- bixbyite In2O3 [Ia-3], N on O's site, charge 0, spin 1/2, about C1 symmetry, nucleus: In with 5 O at 2.10 to 2.21 Å and 1 N at 2.48 Å, 2.48 Å from the atom with the most spin: PBEsol on HSE06 geometries (remark: the isotropic part lacks core polarization) indium-115 isotropic HFC constant -143 MHz, anisotropic ¹¹⁵In hyperfine interaction constant b (A∥ = a + 2b) 13.9 MHz